Simulation summary

According to r2SCAN shifted to the HSE06 gap, YAuSnS3 (Cmcm) has a refractive index at 589 nm for light polarized along a of 3.79, a refractive index for 589 nm light polarised parallel to the b-axis of 4.25 and a refractive index n in the crystallographic c direction at λ = 589 nm of 3.74.
At the DFT-HSE06 level, Na4HF3 (Pm-3m) shows a calculated E_g (direct) of 6.98 eV and a calculated band gap with SOC of 6.80 eV.
According to DFT-r2SCAN, Cu7As (Fm-3m) has a bare Drude plasma energy of 5.91 eV, a lowest plasmon frequency of 15.97 eV, a Q_LSP (−ε′/ε″) at 633 nm of 1.3, an α_s (opaque sample) of 23 %, a daylight transmission at 10 nm thickness of 28 % and a mean imaginary dielectric constant ε₂ due to interband transitions at wavelengths of 800 to 2500 nm of 64.
According to DFT-r2SCAN, RbSrTaO4 (P2_1/m) has a nearest-neighbour bond length d(Ta–O) of 1.83 Å, a nearest-neighbour bond length d(Sr–O) of 2.46 Å and a nearest-neighbour bond length d(Rb–O) of 2.77 Å.
At the DFT-r2SCAN level, VWCr14 (Cmmm) shows an average Bader charge of V of 0.59 e, an average Bader charge of W of -0.83 e and an average Bader charge of Cr of 0.02 e.
According to r2SCAN+U, Cu3TiO4 (Pnnm) has a nearest-neighbour bond length d(Cu–O) of 1.84 Å and a nearest-neighbour bond length d(Ti–O) of 1.95 Å.
According to DFT-r2SCAN, Ti4NiC2 (Cmcm) has an average Bader charge of Ti of 1.47 e, an average Bader charge of Ni of -1.82 e and an average Bader charge of C of -2.03 e.
According to DFT-r2SCAN, NiGaAm3S7 (P6_3) has a nearest-neighbour bond length d(Ga–S) of 2.26 Å, a nearest-neighbour bond length d(Ni–S) of 2.41 Å and a nearest-neighbour bond length d(Am–S) of 2.79 Å.
At the DFT-r2SCAN level, LaPd3Ge2 (P6_3/mmc) shows a worst-axis resistivity scaling figure of merit ρ_0 × λ of 24.9 ×10⁻¹⁶ Ω m².
According to r2SCAN+U, LaAlNpO6 (P-31c) has a 5d-projected electron count per La site in the occupied bands of 1.0, a normalized first moment of the occupied La 5d projected density of states about the VBM of -2.83 eV, a 4f-projected electron count per La site in the occupied bands of 0.2, a normalized first moment of the occupied La 4f projected density of states about the VBM of -1.83 eV, a 3p-projected electron count per Al site in the occupied bands of 0.6 and a normalized first moment of the occupied Al 3p projected density of states about the VBM of -3.79 eV.
At the DFT-r2SCAN level, C16H17ClN2O3 (P-1) shows an E_g (r2SCAN, no SOC) of 2.19 eV.
According to DFT-r2SCAN, Sr7Au3 (P6_3mc) has a number of interstitial electrons per formula unit of 0.06.